Computed values

Task: estimate the r2SCAN ΔSCF on r2SCAN+rVV10 geometries result for an O atom (bonded to C, and to Mo of the surface) of intact adsorbed RuCpEt(CO)2 on clean Mo(110) (at a coverage of 0.89/nm²) (remark: not checked against measurements).
Answer: core-level O 1s binding-energy shift (relative to O bonded to C in gaseous RuCpEt(CO)2, after adding the adsorbate-free surface's work function) -3.28 eV, initial-state part of the O 1s shift (relative to O bonded to C in gaseous RuCpEt(CO)2, after adding the adsorbate-free surface's work function) -0.24 eV and final-state (screening) part of the O 1s shift (relative to O bonded to C in gaseous RuCpEt(CO)2, after adding the adsorbate-free surface's work function) -3.04 eV

Task: estimate the transition-state theory on optB88-vdW//r2SCAN+rVV10 result for bis(tert-butylimido)bis(dimethylamido)molybdenum adsorbed on a full inhibitor layer of ethanol (bound by EtOH → C2H5O* + ½ H2; 6.7 per nm²) on clean W(110) (surface cell area 1.48 nm²) (remark: not checked against measurements; with estimated vibrations).
Answer: Arrhenius activation energy of molecular desorption at 250 °C 0.96 eV, lg(k_des/s⁻¹), molecular desorption, T = 150 °C 8.3, lg(k_des/s⁻¹), molecular desorption, T = 250 °C 10.5 and lg(k_des/s⁻¹), molecular desorption, T = 350 °C 12.0

Task: estimate the r²SCAN result for Si on Ga's site in β-Ga2O3 (space group C2/m) (charge +1, at a 4-fold site of Ga, Cs symmetry, local vibrational mode: the 2nd highest of 4) (remark: its lab check passed, but had no case like this).
Answer: Δω_harm (²⁸Si→³⁰Si at defect Si) -11.8 cm^-1

Q: What does r2SCAN+rVV10//rev-vdW-DF2 give for the surface dissociation step H2(ad) → 2 H(ad) on iridium(111) with a pre-existing fluorine coverage of 13.6 atoms per nm² (supercell area of 1.03 nm²) (remark: not checked against measurements)?
A: The reaction energy at infinite separation of the adsorbed species is 0.00 eV.

Q: What does HSE06 on r2SCAN geometries give for a Zn atom (bonded to 3 O and 1 H; to 4 O without the defect; 1.72 Å from the defect) at an O vacancy holding one H (charge +1; as H on metal; the missing O was bonded to 1 In, 1 Ga and 1 Zn; nearest metals Ga at 1.6 Å, Zn at 2.0 Å, In at 2.4 Å, Zn at 3.5 Å and Zn at 3.7 Å) in amorphous In-Ga-Zn oxide (In:Ga:Zn = 2:1:2) (remark: such values missed their lab check; a learned potential made the glass)?
A: The ⁶⁷Zn quadrupole coupling C_Q (eQV_zz/h) is -22.7 MHz.

Q: What does r2SCAN+rVV10 give for a free-standing (112) film of 8 cation layers cut from tetragonal (P42/nmc) ZrO2 (indexed on a 3.6 × 3.6 × 5.2 Å cell, 2×1 cell, bare) (remark: not checked against measurements; it may have no barrier to the lower form; only metastable)?
A: The mean d(M–O_2c) at the surface is 2.04 angstrom, the mean Bader charge of 2-coordinate oxygen at the surface is -1.26 e, the mean d(M–O_3c) at the surface is 2.12 angstrom and the mean Bader charge of 3-coordinate oxygen at the surface is -1.32 e.

Q: What does rev-vdW-DF2 give for the band of the bend of OH bonded to Si (mixed with the Si-O stretch of OH bonded to Si; the lower in wavenumber of 2 such; 2 modes per cell) at the reacting site before the step O-H* + O-HfCl3* → (O)2HfCl2* + HCl (earlier: HfCl4 binds at O-H and loses Cl as HCl) on a-SiO2 terminated by OH at an areal density of 4.1 nm⁻² (1.5 nm² surface cell) (remark: such values missed their lab check in r2SCAN+rVV10; one small patch, and a learned potential made the glass)?
A: The harmonic band position averaged over modes with intensities as weights is 855 cm^-1.

Task: estimate the B2GP-PLYP-D3(BJ)//ωB97X-D3(BJ) result for the gas-phase dissociative electron attachment e⁻ + WF5(OtBu) → WF5 + OtBu⁻ (remark: not checked against measurements).
Answer: thermochemical threshold at 0 K 2.54 eV

Task: estimate the rev-vdW-DF2//r2SCAN+rVV10 result for the etch step *YF2 + HCl(g) → *YF2-Cl + H (on 1 O) (HCl splitting its H-Cl bond) on fluorinated (111) facet of bixbyite-phase Y2O3 with 3.1 bridge-bonded F per nm² (cell area 1.94 nm²) (remark: not checked against measurements).
Answer: E_ads = E(surface + reactant) − E(surface) − E(reactant) -0.36 eV and energy of reaction (infinitely separated reactants to product) -1.56 eV

Task: estimate the ωB97M-V//ωB97X-D3(BJ) result for the product complex of the gas-phase protolysis Nb((CH3)3CN)(N(CH3)2)3 + HCOOH → Nb((CH3)3CN)(N(CH3)2)2(HCOO) + HN(CH3)2 (spin-zero state) (remark: not checked against measurements).
Answer: enthalpy at 298 K with respect to the infinitely separated reactants -159.8 kJ/mol

Q: What does GGA-PBEsol give for wurtzite-type Al0.75Sc0.25N with gallium substituted on 8.33% of the cation sites ((0001) film, equibiaxial strain -3%, one SQS realization, cell contents Al32Sc12Ga4N48) (remark: not checked against measurements)?
A: The stiffened longitudinal acoustic velocity along c is 9.43 km s⁻¹.

Task: estimate the PBE0-D3(BJ)//ωB97X-D3(BJ) result for gaseous BCl2Br (name: bromodichloroborane).
Answer: ionisation energy (vertical) 10.79 eV and AIE 10.66 eV

Q: What does r²SCAN give for an O atom (neighbours Ga at 1.82 Å (which has 4 O), Ga at 1.87 Å (3 O), Ga at 2.03 Å (5 O); 3.07 Å from the defect) at an O vacancy (charge +1; the missing O was bonded to 3 Ga; nearest metals Ga at 1.7 Å, Ga at 1.9 Å, Ga at 2.3 Å, In at 3.5 Å and Ga at 3.7 Å) in amorphous In-Ga-O with In:Ga = 1:5 (remark: not checked against measurements; a learned potential made the glass; this form is never the stable one in HSE06)?
A: The contact hyperfine parameter for O-17 is -26.8 MHz, the smallest-magnitude principal value of the ¹⁷O hyperfine tensor is -12.8 MHz, the ¹⁷O hyperfine principal value (intermediate in magnitude) is -13.2 MHz and the principal ¹⁷O HFCC (largest in magnitude) is -54.5 MHz.

Q: What does r2SCAN+rVV10 give for one NH3 molecule in organosilica glass (SiCOH) with equimolar CH3 and Si (model composition Si22C22O33H66) (energetically preferred site in one glass model, centered 2.37 Å from the nearest atom of the unperturbed network, closest approach H–O at 2.27 Å, guest at rest) (remark: the glass is a bond-switching model)?
A: The rigid-host harmonic frequency ω of guest mode 7 (in descending order of frequency) is 280 cm^-1, the rigid-host harmonic frequency ω of guest mode 8 (in descending order of frequency) is 230 cm^-1, the rigid-host harmonic frequency ω of guest mode 9 (in descending order of frequency) is 200 cm^-1, the rigid-host harmonic frequency ω of guest mode 10 (in descending order of frequency) is 120 cm^-1 and the rigid-host harmonic frequency ω of guest mode 11 (in descending order of frequency) is 110 cm^-1.

Task: estimate the rev-vdW-DF2 result for AlH(CH3) on Al/Sc-terminated Al3Sc(111) (remark: this method missed its lab check; some starts fell apart, so it may be short-lived).
Answer: formation energy with respect to solid Al and gas-phase CH4 -0.32 eV

Task: estimate the r²SCAN result for the Σ3 (110) twist grain boundary in fluorite CoSi2 (remark: not checked against measurements; may include another fault beside the boundary; a lower structure may exist).
Answer: ideal work of separation 3.14 J m-2

Task: estimate the CCSD(T)//ωB97X-D3(BJ) result for the gas-phase dissociative electron attachment e⁻ + SnH2(NH2) → SnH2 + NH2⁻ (remark: not checked against measurements).
Answer: thermochemical threshold at 0 K 1.33 eV

Task: estimate the rev-vdW-DF2//r2SCAN+rVV10 result for the removal of one surface atom as Ru(g) on RuAl(110) surface carrying 1.0 adsorbed hydrogen atoms per nm², with no adsorbates beforehand (1.00 nm² supercell) (remark: not checked against measurements; an upper bound; r2SCAN+rVV10's magnetism here may be an artefact).
Answer: energy required for removal at the least strongly held site found, any ligands being taken from the surface 7.62 eV

Q: What does HSE give for an Al interstitial defect (Al_{i}) in diamond-cubic germanium (lowest-energy state along the hop path) (remark: the same calculation in r2SCAN missed its lab check)?
A: The isotropic elastic dipole in charge state +1 with the Fermi level at the VBM (positive for lattice expansion) is 9.8 eV.

Task: estimate the ωB97M-V/C-PCM//B3LYP-D4 result for the wet-etch reaction in which aqueous HF2⁻ breaks the Ge-Ge bond of germanium modeled as a Ge(GeH3)3-GeH3 cluster (adduct-free direct pathway, 1 M etchant, 3 added explicit waters) (remark: this method missed its lab check; no saddle was found, so a constrained structure stands in for it).
Answer: Gibbs energy at 25 °C of transition state 1 (Ge–F formation with Ge–Ge scission) with respect to the infinitely separated reactants 182.8 kJ/mol

Task: estimate the HSE06 on r2SCAN+rVV10 geometries result for polar orthorhombic (Pca21) ZrO2 with Ge on 6.25% of the cation sites ((111) film at -1% biaxial strain, one quasi-random Zr30Ge2O64 cell, uniform polarization reversal through the tetragonal structure) (remark: not checked against measurements; the path passes a structure below both polar states).
Answer: transition-state energy for polarization switching, relative to the initial polar state 11.6 meV per formula unit

Task: estimate the B3LYP-D4/C-PCM result for the second transition state in the aqueous oxidation of the Ge-Si bond of GeH(SiH3)F-SiH3 (a cluster model of SiGe) by HO2⁻ (3 further explicit waters, etchant at 1 mol/L, multistep oxidation; at this point: Si-O forms and Ge-O breaks) (remark: the vibrations don't confirm a saddle).
Answer: Ge-Si bond distance (bond to the leaving group) 2.397 angstrom and imag. freq. (abs. value) 15 cm^-1

Task: estimate the HISS result for interstitial H in non-crystalline Ga-Zn oxide of metal ratio Ga:Zn = 1:2 (simulation cell of 156 atoms, sample ID 2, Fermi level at the conduction band bottom, energies vs. ½H2) (remark: a learned potential made the glass; the activation energy is too high, to judge by measurements).
Answer: E_f + E_m (lowest formation energy, long-range migration barrier), q = +1 0.93 eV

Task: estimate the GGA-PBEsol result for HfO2:Be (Pca2₁, 3.12% cation-site substitution, 1.56% of O sites vacant for charge balance) ((111) film, equibiaxial strain 0%, one SQS realization, cell contents Hf31BeO63) (remark: not checked against measurements).
Answer: mean static k value at fixed strain 22.2, out-of-plane static dielectric constant at fixed strain 23.1, direction-averaged optical permittivity 5.05, long-axis (a) static dielectric constant, strain-clamped 19.6, static dielectric constant along b at fixed strain 24.3 and ε_33^S (static, polar axis c) 22.8

Q: What does r2SCAN-D4//PBE0-D3(BJ) give for the gas-phase reaction Pd(iPr-amd)2 + H2O → Pd(OH)(iPr-amd) + HiPr-amd (iPr-amd: N,N'-diisopropylacetamidinato) (remark: not checked against measurements; the saddle lies below the separated products; the barrier from the reactants' complex may be much higher)?
A: The one-step activation enthalpy at 298 K relative to the separated reactants is 20.4 kJ/mol.

Q: What does HSE06-D3(BJ)//r2SCAN+rVV10 give for HfCl4 adsorbed on a full inhibitor layer of ethanol (bound by EtOH + OH* → C2H5O* + H2O; 4.1 per nm²), less one molecule per cell, on a-TiO2 with an OH site density of 4.1 sites/nm² (surface cell area 1.46 nm²) (remark: not checked against measurements; includes a rearrangement of the surface; one patch of a glass that a learned potential made)?
A: The molecular ΔE_ads (negative for binding) is -2.14 eV.

Task: estimate the HSE result for Hf0.5Zr0.5O2:Gd (Pca2₁, 12.5% cation-site substitution, 3.12% of O sites vacant for charge balance) (zero external stress, one Hf14Zr14Gd4O62 SQS supercell, one domain, index 1 for the long axis and 3 for the polar axis, pointing along P relative to fluorite) (remark: not checked against measurements).
Answer: piezoelectric stress constant e33 -0.58 C m⁻², piezoelectric stress constant e31 -0.40 C m⁻², piezoelectric stress constant e32 -1.05 C m⁻², piezoelectric stress constant e15 0.13 C m⁻² and piezoelectric stress constant e24 0.64 C m⁻²

Task: estimate the r²SCAN result for P21/c HfO2 (epitaxially strained to the (011) plane of the polar phase at -3% biaxial strain, in its own lowest-energy orientation) (remark: not checked against measurements).
Answer: computed band gap 4.80 eV

Task: estimate the rev-vdW-DF2 result for interstitial vanadium inside the layer in free-standing monolayer 2H-WS2.
Answer: most stable charge state for E_F at midgap 0.00 e

Q: What does transition-state theory on optB88-vdW//r2SCAN+rVV10 give for the reaction Ru(dmbd)(CO)3 → Ru(dmbd)(CO)2* + CO (Ru(dmbd)(CO)3 = tricarbonyl(2,3-dimethylbutadiene)ruthenium) on AlN(0001), with NH2 on three in four of the top Al atoms and NH3 on the rest (1.00 nm² cell, gas at 10 Pa) (remark: r2SCAN+rVV10 missed its lab check on sticking probabilities; a lower path may exist; the polar slab has an unscreened field; the saddle may be that of another motion)?
A: The Arrhenius activation energy referenced to the adsorbed state at 250 °C is 1.74 eV, the log10 of the rate constant from the adsorbed state in s⁻¹ at 250 °C is -2.6, the log10 of the reverse rate constant in s⁻¹ at 250 °C is 7.4 and the log10 of the reactive sticking probability at 250 °C is -13.8.

Task: estimate the r2SCAN-D4//ωB97X-D3(BJ) result for gaseous MnH(CO)2 (name: dicarbonylhydridomanganese) (remark: a ground state's spin is unsure).
Answer: E_el(S = 1) − E_el(S = 2) -0.08 eV

Q: What does r2SCAN+rVV10//rev-vdW-DF2 give for the surface reaction CH3NH2_ads → CH3NH_ads + H_ads on CoSi(100), Co/Si termination (remark: the same calculation in rev-vdW-DF2 missed its lab check; the slab's lower magnetic state isn't used)?
A: The transition-state energy relative to the adsorbed reactant is 1.19 eV and the E_TS − E(gas-phase reactant) is -0.41 eV.